At the PBEsol level, a (010)-oriented monoclinic La$_{2}$PtGa surface in #11 (13.0 Å film) shows a work function Φ of 3.16 eV. According to r²SCAN, a neutral vanadium-on-Zr antisite defect (site 1 of 2) in tetragonal Zr$_{2}$Ti$_{2}$VN$_{5}$ in #107 (50-atom cell) has an average outward relaxation of the first-neighbor shell around the defect of -0.048 Å and a largest displacement of a host atom of 0.103 Å. At the r²SCAN level, a (001)-oriented monoclinic TiSnS$_{4}$ surface in #14 (12.2 Å film) shows a surface energy γ of -0.23 J/m². According to SCAN+rVV10, Ir substituting for Cu in Mg2NiCu in Fm-3m (1 in 8) (remark: doubtful: it includes the strain energy of another functional's geometry) has a ΔE$_{sub}$ of -0.69 eV. At the PBEsol level, Fe substituting for Ir (Fe$_{Ir}$) in monoclinic SrCa$_{2}$LaIr in #10 (1 in 6) (remark: doubtful) shows a net spin magnetisation per cell of 1.196 μ_B. According to optPBE-vdW, a (010)-oriented monoclinic AgCuAl surface in #11 (11.0 Å film) (remark: doubtful: it includes the strain energy of another functional's geometry) has a surface energy γ of 0.89 J/m². According to r2SCAN+rVV10, Mg substituting for Al (Mg$_{Al}$) in Zr$_{3}$AlC$_{2}$ MAX phase (1 in 6) has a ΔE$_{sub}$ of 1.06 eV. According to PET-OMat-S (machine-learned potential), a neutral H interstitial in Y3PtGa3 in P-1 (28-atom cell, from the pure elements) has an E$_{form}$ of -0.67 eV. According to LDA, tetragonal La$_{2}$IrNi$_{4}$Sb$_{3}$ in #115 (remark: doubtful: it includes the strain energy of another functional's geometry) has an E$_{form}$ of -0.59 eV/atom. According to HISS, the (001) surface of monoclinic calcium diselenite (CaSe$_{2}$O$_{5}$) in #15 (8.0 Å film) has a valence band maximum below the vacuum level of 7.77 eV. At the HSE12s level, Sn3SbBi3 in P-1 shows an electronic density of states near the Fermi level (within about 0.4 eV) of 0.473 states/eV per atom. According to HSE12s, a (11$\bar{2}$0)-oriented hexagonal CoPd surface in #187 (5.3 Å film) (remark: doubtful: it includes the strain energy of another functional's geometry) has a surface energy γ of 1.24 J/m².